Computed values

At the rev-vdW-DF2//r2SCAN+rVV10 level, the reaction Y(MeCp)3 → C18H20Y* + H* (by C-H scission; Y(MeCp)3 = tris(methylcyclopentadienyl)yttrium) at a full inhibitor layer of aniline (bound by aniline → C6H6N* + ½ H2; 2.7 per nm²) on pristine W(110) (1.48 nm² cell) (remark: not checked against measurements; the inhibitors move aside, over an unknown barrier) shows an ETS − E(separated reactants) of 0.33 eV, an ETS − EIS, with the adsorbed state as initial state (IS) of 1.22 eV, an increase in TS energy caused by the inhibitor, relative to the uninhibited surface, each at its best site of 3.54 eV and an E(adsorbed products) − E(separated reactants) of -0.33 eV.
At the optB88-vdW//r2SCAN+rVV10 level, the reaction O-[C3H9Si]* + Si(OH)(OtBu)3 → O-Si(OtBu)3* + [C3H9Si]OH (Si(OH)(OtBu)3 = tris(tert-butoxy)(hydroxy)silane) at a full inhibitor layer of (dimethylamino)trimethylsilane (bound by SiMe3(NMe2) + H* → SiC3H9* + C2H7N; 2.8 per nm²), less one molecule per cell, on amorphous SiO2 with 4.1 OH/nm² (1.45 nm² cell) (remark: not checked against measurements; a higher saddle may lie on the way; one patch of a glass that a learned potential made; the slab has a lower form) shows an ETS − E(separated reactants) of 2.12 eV and an ETS − EIS, with the adsorbed state as initial state (IS) of 3.42 eV.
At the rev-vdW-DF2//r2SCAN+rVV10 level, the reaction HfCl4 → HfCl3* + Cl* at a full inhibitor layer of 1,2-ethanedithiol (bound by ethanedithiol + OH* → C2H5S2* + H2O; 3.3 per nm²) on amorphous HfO2 with 6.7 OH/nm² (1.19 nm² cell) (remark: not checked against measurements; one patch of a glass that a learned potential made) shows an ETS − E(separated reactants) of 0.01 eV, an ETS − EIS, with the adsorbed state as initial state (IS) of 1.00 eV, an increase in TS energy caused by the inhibitor, relative to the uninhibited surface, each at its best site of 1.77 eV and an E(adsorbed products) − E(separated reactants) of -0.38 eV.
According to rev-vdW-DF2//r2SCAN+rVV10, the reaction HfCl4 → HfCl3* + Cl* at a full inhibitor layer of acetone (bound by acetone → C3H5O* + ½ H2; 4.4 per nm²) on bare Ru(0001) (1.57 nm² cell) (remark: not checked against measurements; from a constrained structure, not a true saddle; the inhibitors move aside, over an unknown barrier; the top may be a constrained point on the way into the layer) has an ETS − E(separated reactants) of -0.47 eV and an increase in TS energy caused by the inhibitor, relative to the uninhibited surface, each at its best site of 1.86 eV.
At the optB88-vdW//r2SCAN+rVV10 level, the reaction ZrCl4 → ZrCl3* + Cl* at a full inhibitor layer of aniline (bound by aniline → C6H6N* + ½ H2; 4.5 per nm²) on clean TiN(100) (1.78 nm² cell) (remark: not checked against measurements; other bonds change too; the inhibitors move aside, over an unknown barrier; the top may be a constrained point on the way into the layer) shows an ETS − E(separated reactants) of 1.16 eV and an increase in TS energy caused by the inhibitor, relative to the uninhibited surface, each at its best site of 3.30 eV.
According to optB88-vdW//r2SCAN+rVV10, the reaction [C4H11O3Si]H* + Ru(EtCp)2 → [C4H11O3Si]Ru(EtCp)* + EtCpH (Ru(EtCp)2 = bis(ethylcyclopentadienyl)ruthenium) at a full inhibitor layer of butyltrihydroxysilane (bound by Si(nBu)(OH)3 → SiC4H11O3* + ½ H2; 5.4 per nm²) on pristine Cu(111) (1.48 nm² cell) (remark: not checked against measurements; from a constrained structure, not a true saddle; the reference layer relaxed to a lower form) has an ETS − E(separated reactants) of 6.10 eV and an ETS − EIS, with the adsorbed state as initial state (IS) of 6.80 eV.